Computed values

According to r2SCAN meta-GGA, Sc$_3$PS$_2$ (Immm) has an energy width ΔE of the transparent range above the lowest plasmon resonance of 0.00 eV, a photon-energy span of the hyperbolic band of 0.00 eV, a CIE 1976 a,b chroma of 17, a CIELAB lightness of 46, an a* (redness/greenness) of 11 and a color coordinate b* of -13. At the r2SCAN meta-GGA level, SrSc$_4$O$_6$ (Cmcm) shows an energy width ΔE of the transparent range above the lowest plasmon resonance of 2.89 eV, a photon-energy span of the hyperbolic band of 0.69 eV, a CIE 1976 a,b chroma of 66, a CIELAB lightness of 59, an a* (redness/greenness) of 24 and a color coordinate b* of 62. At the r2SCAN meta-GGA level, Nd2BiO2 (I4/mmm) shows an energy width ΔE of the transparent range above the lowest plasmon resonance of 0.48 eV, a photon-energy span of the hyperbolic band of 1.80 eV, a CIE 1976 a,b chroma of 46, a CIELAB lightness of 54, an a* (redness/greenness) of 46 and a color coordinate b* of 8. According to r2SCAN meta-GGA, SrNd2B15H2 (I4/mmm) has an energy width ΔE of the transparent range above the lowest plasmon resonance of 0.00 eV, a photon-energy span of the hyperbolic band of 0.00 eV, a CIE 1976 a,b chroma of 18, a CIELAB lightness of 44, an a* (redness/greenness) of -2 and a color coordinate b* of -18. According to r2SCAN meta-GGA, SrLaC$_4$ (I4$_1$/amd) has an energy width ΔE of the transparent range above the lowest plasmon resonance of 0.65 eV, a photon-energy span of the hyperbolic band of 0.18 eV, a CIE 1976 a,b chroma of 40, a CIELAB lightness of 42, an a* (redness/greenness) of 37 and a color coordinate b* of 15. According to r2SCAN meta-GGA, AgPd2Al5O8(OH)2 (P2/m) has an energy width ΔE of the transparent range above the lowest plasmon resonance of 0.00 eV, a photon-energy span of the hyperbolic band of 0.43 eV, a CIE 1976 a,b chroma of 17, a CIELAB lightness of 46, an a* (redness/greenness) of 16 and a color coordinate b* of 7. At the r2SCAN meta-GGA level, MgCuSn (F$\bar{4}$3m) shows an energy width ΔE of the transparent range above the lowest plasmon resonance of 0.02 eV, a photon-energy span of the hyperbolic band of 0.00 eV, a CIE 1976 a,b chroma of 38, a CIELAB lightness of 55, an a* (redness/greenness) of 22 and a color coordinate b* of -31. According to r2SCAN+rVV10, LiMg4Cu4Ge4 (P-42m) has an energy width ΔE of the transparent range above the lowest plasmon resonance of 0.00 eV, a photon-energy span of the hyperbolic band of 0.00 eV, a CIE 1976 a,b chroma of 23, a CIELAB lightness of 62, an a* (redness/greenness) of -2 and a color coordinate b* of -23. At the r2SCAN meta-GGA level, Sc$_4$CO$_3$ (Pm$\bar{3}$m) shows an energy width ΔE of the transparent range above the lowest plasmon resonance of 0.00 eV, a photon-energy span of the hyperbolic band of 0.00 eV, a CIE 1976 a,b chroma of 38, a CIELAB lightness of 59, an a* (redness/greenness) of 36 and a color coordinate b* of 11. At the r2SCAN meta-GGA level, Mo$_3$O$_7$F$_2$ (Ama2) shows an energy width ΔE of the transparent range above the lowest plasmon resonance of 1.07 eV, a photon-energy span of the hyperbolic band of 0.08 eV, a CIE 1976 a,b chroma of 26, a CIELAB lightness of 39, an a* (redness/greenness) of 26 and a color coordinate b* of 0.0. At the r2SCAN meta-GGA level, Sr$_2$Nd$_4$Y$_2$Bi$_4$O$_6$Te (I4mm) shows an energy width ΔE of the transparent range above the lowest plasmon resonance of 0.49 eV. At the r2SCAN meta-GGA level, SrCaF (P4/nmm) shows an energy width ΔE of the transparent range above the lowest plasmon resonance of 0.68 eV, a CIE 1976 a,b chroma of 14, a CIELAB lightness of 79, an a* (redness/greenness) of -1, a color coordinate b* of 14 and a minimum plasma frequency over polarization directions of 0.63 eV. At the r2SCAN meta-GGA level, Cu$_2$In$_6$O$_5$Br$_5$ (Cmcm) shows an energy width ΔE of the transparent range above the lowest plasmon resonance of 0.00 eV, a photon-energy span of the hyperbolic band of 1.17 eV, a CIE 1976 a,b chroma of 27, a CIELAB lightness of 48, an a* (redness/greenness) of -4 and a color coordinate b* of 27. At the r2SCAN meta-GGA level, Ca6Ti3Ta5N14 (P-3m1) shows an energy width ΔE of the transparent range above the lowest plasmon resonance of 0.00 eV, a photon-energy span of the hyperbolic band of 0.00 eV, a CIE 1976 a,b chroma of 16, a CIELAB lightness of 52, an a* (redness/greenness) of -6 and a color coordinate b* of -15. At the r2SCAN+rVV10 level, Ba$_2$SnSbO$_6$ (P4/mmm) shows an energy width ΔE of the transparent range above the lowest plasmon resonance of 2.62 eV, a photon-energy span of the hyperbolic band of 1.40 eV, a CIE 1976 a,b chroma of 15, a CIELAB lightness of 48, an a* (redness/greenness) of -13 and a color coordinate b* of 7. At the r2SCAN meta-GGA level, Sc$_5$HfTi$_2$N$_8$ (C2/m) shows an energy width ΔE of the transparent range above the lowest plasmon resonance of 0.00 eV, a photon-energy span of the hyperbolic band of 0.00 eV, a CIE 1976 a,b chroma of 19, a CIELAB lightness of 42, an a* (redness/greenness) of 0.00 and a color coordinate b* of -19. According to r2SCAN meta-GGA, Li$_3$CaHf$_{12}$N$_{16}$ (Im$\bar{3}$m) has an energy width ΔE of the transparent range above the lowest plasmon resonance of 0.25 eV, a photon-energy span of the hyperbolic band of 0.00 eV, a CIE 1976 a,b chroma of 10, a CIELAB lightness of 38, an a* (redness/greenness) of 1 and a color coordinate b* of -10. According to r2SCAN meta-GGA, Li$_3$MgHf$_8$Zr$_4$N$_{16}$ (P4/mmm) has an energy width ΔE of the transparent range above the lowest plasmon resonance of 0.41 eV, a photon-energy span of the hyperbolic band of 0.36 eV, a CIE 1976 a,b chroma of 35, a CIELAB lightness of 47, an a* (redness/greenness) of 32 and a color coordinate b* of -12. According to r2SCAN+rVV10, Ge3Te2S6 (Cccm) has an energy width ΔE of the transparent range above the lowest plasmon resonance of 1.11 eV, a photon-energy span of the hyperbolic band of 1.72 eV, a CIE 1976 a,b chroma of 23, a CIELAB lightness of 51, an a* (redness/greenness) of 17 and a color coordinate b* of 15. At the r2SCAN+rVV10 level, La$_4$Se$_4$I (I4/m) shows an energy width ΔE of the transparent range above the lowest plasmon resonance of 0.05 eV, a photon-energy span of the hyperbolic band of 0.00 eV, a CIE 1976 a,b chroma of 8, a CIELAB lightness of 45, an a* (redness/greenness) of -3 and a color coordinate b* of 8. At the r2SCAN meta-GGA level, CaTm$_5$MgS$_8$ (Immm) shows an energy width ΔE of the transparent range above the lowest plasmon resonance of 0.19 eV, a photon-energy span of the hyperbolic band of 0.03 eV, a CIE 1976 a,b chroma of 25, a CIELAB lightness of 37, an a* (redness/greenness) of 23 and a color coordinate b* of 10. At the r2SCAN meta-GGA level, NaAl4W3Re4O27 (Pc) shows an energy width ΔE of the transparent range above the lowest plasmon resonance of 1.31 eV, a photon-energy span of the hyperbolic band of 0.83 eV, a CIE 1976 a,b chroma of 41, a CIELAB lightness of 57, an a* (redness/greenness) of 16 and a color coordinate b* of 37. At the r2SCAN meta-GGA level, Zr$_3$C$_2$Cl$_2$ (P$\bar{3}$m1) shows an energy width ΔE of the transparent range above the lowest plasmon resonance of 0.00 eV, a photon-energy span of the hyperbolic band of 0.00 eV, a CIE 1976 a,b chroma of 14, a CIELAB lightness of 50, an a* (redness/greenness) of 11 and a color coordinate b* of -8. According to r2SCAN meta-GGA, MgZnSc$_6$Ti$_8$N$_{16}$ (P222) has an energy width ΔE of the transparent range above the lowest plasmon resonance of 0.00 eV, a photon-energy span of the hyperbolic band of 0.00 eV, a CIE 1976 a,b chroma of 13, a CIELAB lightness of 56, an a* (redness/greenness) of -13 and a color coordinate b* of -2.